Calculations on an isolated slab with 6 metal-atom layers built from bulk P21/c HfO2 in the (001) orientation (unpassivated slab, 2×1 in-plane supercell, 1 Zr in place of Hf per 53 Å², dopants in the second cation plane) with r2SCAN+rVV10 (remark: this method missed its lab check) yield a segregation energy from the film's middle (negative if favorable) of -0.019 eV per Zr.